1. AgCu2AuSn2(010) surface (Cmcm), 12.6 Å thick film: HSE06 (remark: doubtful) workfunction 4.4 eV
2. TiCuAl2 (R-3m), (11-20) surface, 4.2 Å film: HISS N(E) within ~0.2 eV of E_F 0.396 states/eV per atom
3. VRh2 (Pnma), (001) surface, 15.3 Å film: PBEsol calculated energy gap 0.0 eV
4. ZrGe3, thin (001)-oriented layer, approx. thickness 10 Å, Hf instead of the outermost Zr: HISS (remark: doubtful: this k-mesh is coarse for a metal) workfunction 4.4 eV